First-principles data

formula, symmetry, case, functional, remark, result, expt.
chalcopyrite CuGaSe2, I-42d, -, DFT-LDA, -, E_f -0.46 eV per atom, "formation enthalpy = -316.6 kJ/mol, or -0.8203 eV/atom"
(010) fergusonite LaNbO4 surface, No. 15, 5.7 Å film, DFT (PBE), -, ionization potential 6.59 eV, -
ZrTiTe4, P2/m, "sheet, 3 layers", DFT-LDA, -, E_vac − EF 5.13 eV, -
ordered GeSe0.5S0.5, -, sheet, DFT (PBEsol), -, highest zone-center phonon frequency of the computed cell 306.1 1/cm; E_mix (reference: GeSe and GeS sheets of the same type) 7.454 meV/atom, -
MgCd2ZnS4, No. 6, "neutral S monovacancy (V_S) (next to 1 Cd, 1 Mg and 2 Zn), under -1.2% of biaxial strain in the (001) plane ({10-10} on the underlying hexagonal axes), 32-atom cell, from the pure elements", DFT (r2SCAN), doubtful: it includes the strain energy of another functional's geometry, defect formation enthalpy ΔHf 3.58 eV, -
PbSn3O4, No. 25, -, PBE+D3(BJ), -, theoretical electronic band gap 0.27 eV, -
(110) ThSi2-type BaGe2 surface, -, 5.0 Å film, PW91, doubtful: it includes the strain energy of another functional's geometry, E_surf 0.42 J/m2, -
HfSn2Te4SSe, -, sheet, DFT (PBE), -, density of states N(E) averaged over approximately EF ± 0.4 eV 0.291 states/eV per atom, -
(0001) 4H-Ag surface, -, 7.0 Å film, DFT (PBEsol), "doubtful: the k-mesh, or the interpolation on it, may be too coarse", density of states N(E) averaged over approximately EF ± 0.2 eV 0.309 states/eV per atom, -
(10-10) 2H-GaP surface, -, 10.1 Å film, DFT-LDA, doubtful: it includes the strain energy of another functional's geometry, E_surf 0.88 J/m2, "GaP (F-43m): surface energy = 2.6 J/m² (single crystal, (100) face, indentation bend fracture)"
KMg2AsS, I-4m2, -, DFT (PBE), -, mean atomic volume 29.9 Å3/atom, -
Bi2Te3, No. 166, "sheet, 1 layer", vdW-DF-cx, -, ionization potential 5.48 eV, Bi2Te3 (R-3m): ionisation energy = 5.3 eV (photoemission threshold)